First-principles data

Q: What does AM05 give for PdRb₂H₄ [I4/mmm]?
A: The mean electron mass is 0.73 m_e.